* LaIr₄Zn₈ [C2/m], Hg atom occupying a Zn lattice site (Hg_{Zn}) (next to 4 Ir and 6 Zn), 1 in 16: PBEsol substitution energy 0.89 eV
* U2Ir2In [P4/mbm], Sn substituting for In, 1 in 6: PBEsol+SOC electronic density of states near the Fermi level (within about 0.4 eV) 1.892 states/eV per atom, cell spin magnetic moment 5.445 μ_B, max. atomic spin moment ms 0.482 μ_B, max. abs. orbital moment on a single atom 0.827 μ_B
* V₄Ru₄Ir₅ [I4/m]: HSE06 calculated band-gap energy 0.00 eV
* AuRhO2 [P63/mmc], (10-10) surface, 8.0 Å film: r²SCAN+D3(BJ) IP 4.94 eV
* MgRh₂Si [Cmcm], (001) surface plane, 7.0 Å film: PBEsol electronic density of states near the Fermi level (within about 0.2 eV) 0.454 states/eV per atom
* Ti₅Se₄ [I4/m], Cl atom occupying a Se lattice site (Cl_{Se}), 1 in 12: r²SCAN electronic density of states near the Fermi level (within about 0.4 eV) 0.703 states/eV per atom
* YZnSn2, (100) film, about 9 Å thick, with In for the outermost Sn: HISS calculated band-gap energy 0.00 eV
* Mg3Pt12Ag [P4/mmm], neutral Pt vacancy (site 1 of 5), 32-atom cell: r²SCAN-L electronic density of states near the Fermi level (within about 0.4 eV) 0.775 states/eV per atom
* Zn₇S₄Te₃ [R3m], neutral Zn vacancy (V_{Zn}) (site 3 of 7), 42-atom cell: HSE06 (remark: doubtful: the moment doesn't fit the electron count, so bands are partly filled on this k-mesh) calculated maximum gap around the Fermi energy 1.776 eV, calculated energy gap between occupied and unoccupied states 0.000 eV, cell spin magnetic moment 1 μ_B, max. atomic spin moment ms 0.186 μ_B
* Hf₃Te₂ [I4/mmm], Ta atom occupying a Hf lattice site (Ta_{Hf}) (13-fold site), 1 in 15: r²SCAN+rVV10 substitution energy 0.94 eV
* Hf₂Co₃Al [P6₃/mmc]: HSE06 electronic density of states near the Fermi level (within about 0.4 eV) 0.532 states/eV per atom
* Sc₅Si₂Te [Fmmm], neutral Si-on-Te antisite defect (Si_{Te}), 32-atom cell, from the pure elements: SCAN (remark: doubtful: it includes the strain energy of another functional's geometry) formation energy E_f 0.67 eV
* orthorhombic InS [Pnnm], W atom occupying an In lattice site (W_{In}), 1 in 16: r²SCAN (remark: doubtful: it relaxed to a cell whose proportions differ from the given one's by over 8%) cell spin magnetic moment 3 μ_B, max. atomic spin moment ms 1.767 μ_B
* Zr2Ag3PdSn2 [Pn-3m]: r²SCAN crystal density 9.221 g/cm3, average distance from each atom to its closest neighbor 2.918 Å, unit cell dimension a 6.739 Å, average distance from Pd to its 8 nearest neighbors 2.918 Å, average distance from Ag to its 8 nearest neighbors 2.918 Å
* SrCaIr₄In₄ [Cmmm]: r²SCAN formation energy from the elements -0.42 eV/atom
* In₃GaAs₂Sb₂ [Pmm2], Al atom occupying an In lattice site (Al_{In}) (site 2 of 2), 1 in 12: LDA (remark: doubtful: it includes the strain energy of another functional's geometry) substitution energy -0.33 eV
* Fe₂Pt₄Ni₃ [C2/m], neutral Fe vacancy (V_{Fe}), 36-atom cell: r²SCAN electronic density of states near the Fermi level (within about 0.4 eV) 0.775 states/eV per atom, electron spin polarization in an energy window around EF -59.31 %, cell spin magnetic moment 38.65 μ_B, max. atomic spin moment ms 3.394 μ_B
* Ag₅CuSn₂ [Fmm2], neutral Ag vacancy (V_{Ag}) (site 2 of 5), 32-atom cell, from the pure elements: r²SCAN+SOC (remark: doubtful: it includes the strain energy of another functional's geometry) formation energy E_f 0.38 eV
* TaBSe [R-3m], two-dimensional structure, 1 layer: rev-vdW-DF2 electronic density of states near the Fermi level (within about 0.2 eV) 0.202 states/eV per atom
* Pd₂Ni₃GeSi₃ [Amm2], neutral Si-on-Pd antisite defect (Si_{Pd}), 36-atom cell: r²SCAN mean outward relaxation of the nearest neighbours around the defect -0.047 Å, maximum change in position of a host atom 0.704 Å
* Ba2PtCuZn6 [R-3m]: HSE06 calculated band-gap energy 0.00 eV
* NbV₂W₉ [Immm]: optB88-vdW (remark: doubtful: it includes the strain energy of another functional's geometry) formation energy from the elements -0.08 eV/atom
* ZrMoN2 [P-6m2], F substituting for N (next to 3 Mo and 2 Zr), 1 in 16: PBEsol electronic density of states near the Fermi level (within about 0.4 eV) 0.438 states/eV per atom
* W₃Se₅Te [Cm]: r²SCAN+D3(BJ) unit cell dimension a 13.50 Å, b-axis lattice constant 3.341 Å, unit-cell parameter c 10.23 Å, crystal density 9.213 g/cm3, average distance from each atom to its closest neighbor 2.550 Å, ∠(a, c) of the conventional cell 122.9 deg